| Crystal | Symmetry | System | Functional | Remark | E_f [eV] |
|---|---|---|---|---|---|
| RuIrO₄ | No. 113 | neutral Ru-on-Ir antisite defect, vs. pure elements, 24 atoms/cell | SCAN | doubtful: it includes the strain energy of another functional's geometry | -0.86 |
| half-Heusler ScNiSb | - | neutral vacant Ni site, vs. pure elements, 24 atoms/cell | r2SCAN+rVV10 | doubtful: it includes the strain energy of another functional's geometry | 1.09 |
| CdZnSi₂O₆ | No. 146 | neutral Cd-on-Zn antisite defect, vs. pure elements, 40 atoms/cell | PET-OMat-S (machine-learned potential) | - | 0.71 |
| Ag2O3 | Fdd2 | neutral O vacancy (2-fold site), 30-atom cell, Ag-rich | PET-OMat-S (machine-learned potential) | - | 0.18 |
| KCdSb | No. 129 | neutral Sb-on-Cd antisite defect, vs. pure elements, 24 atoms/cell | SevenNet-0+D3(BJ) (machine-learned potential) | - | 0.78 |
| TaNbC | No. 156 | neutral vacant C site, vs. pure elements, 27 atoms/cell | PBE | - | 2.90 |
| YAl₂N₃ | No. 164 | neutral Y-on-Al antisite defect, vs. pure elements, 24 atoms/cell | PBEsol | doubtful: it includes the strain energy of another functional's geometry | -0.21 |
| AlBNP | No. 187 | neutral B-on-P antisite defect, vs. pure elements, 48 atoms/cell | RPBE | doubtful: it includes the strain energy of another functional's geometry | 1.63 |
| Co3NiSi8 | Cmmm | neutral Co vacancy (site 1 of 2), 24-atom cell, from the pure elements | PBE | - | 2.80 |
| WMoS₄ | No. 187 | neutral vacant Mo site, vs. pure elements, 24 atoms/cell | rev-vdW-DF2 | - | 6.73 |
| TiNi₆Al | No. 123 | neutral vacant Ti site, vs. pure elements, 32 atoms/cell | PET-OMat-S (machine-learned potential) | - | 4.24 |
| In₂Ga₃AlP₆ | No. 156 | neutral vacant Ga site (site 2 of 3), vs. pure elements, 36 atoms/cell | PET-OMat-S (machine-learned potential) | - | 4.19 |
| FeI2 | P-3m1 | neutral I vacancy, 24-atom cell, I-rich | MACE-MPA-0 (machine-learned potential) | doubtful: it includes the strain energy of another functional's geometry | 0.43 |
| Ge₃Si₃N₈ | No. 174 | neutral Si-on-Ge antisite defect, vs. pure elements, 28 atoms/cell | r2SCAN | doubtful: it includes the strain energy of another functional's geometry | -2.58 |
| ZrSnS4 | P-3m1 | neutral S-on-Sn antisite, 24-atom cell, from the pure elements | PBE+D3(BJ) | - | 2.82 |
| AlBNAs | No. 8 | neutral Al-on-As antisite defect, biaxial ε_∥ = -1.5%, (10-10) plane in the ordered lattice's basis, cell size 36 atoms, μ_i at pure-element values | r2SCAN | doubtful: it includes the strain energy of another functional's geometry | 2.84 |
| lacunar spinel GaNb₄Se₈ | - | neutral Ga self-interstitial, vs. pure elements, 26 atoms/cell | WC | doubtful: it includes the strain energy of another functional's geometry | 1.08 |
| LaYO₃ | No. 156 | neutral Y-on-La antisite defect, +2% biaxial (0001) strain, 30-atom supercell, elemental reference states | vdW-DF-cx | doubtful: it includes the strain energy of another functional's geometry | -0.38 |
| MgCu₂O₄ | No. 15 | neutral Cu-on-Mg antisite defect, vs. pure elements, 28 atoms/cell | PBE | - | 4.96 |
| Fe₇Co | No. 229 | neutral Fe-on-Co antisite defect, 32-atom supercell, Fe-rich conditions | r2SCAN | doubtful: it includes the strain energy of another functional's geometry | 0.03 |
| Nb3Ga2 | P4/mbm | neutral Ga vacancy, 30-atom cell, Ga-rich | LDA | doubtful: it includes the strain energy of another functional's geometry | 3.87 |
| Bi2Te3 | R-3m | neutral Bi vacancy, under +1% of biaxial strain in the (0001) plane, 35-atom cell, Bi-rich | PBE | doubtful: it includes the strain energy of another functional's geometry | 1.88 |
| CdTe | - | neutral Cd-on-Te antisite defect, 32-atom supercell, Te-rich conditions | PBE | doubtful | 3.88 |
| BN | No. 42 | neutral vacant N site, 24-atom supercell, N-rich conditions | MACE-MPA-0 (machine-learned potential) | doubtful: it includes the strain energy of another functional's geometry | 6.53 |